Computed values

Calculations on triclinic S$_{3}$SeSn$_{4}$ [P1] with HSE06 (remark: doubtful: it includes the strain energy of another functional's geometry) yield an energy of mixing from SnS and SnSe in the Cmc21 structure of 4.070 meV/atom.